crystal & symmetry & case & functional & volume [Å³/atom] \\
\hline
HfLaNbO$_6$ & P$\bar{3}$1c & -0.5% (0001) biaxial strain & r2SCAN-L & 14.2 \\
CGe$_2$Si$_4$Sn & Pm & +2% (001) biaxial strain & r²SCAN & 20.1 \\